Simulation summary

TaZr3C4 (#221); r2SCAN+D3(BJ)-ATM (remark: doubtful); mixing energy relative to ZrC and TaC in the Fm-3m structure: -13.89 meV/atom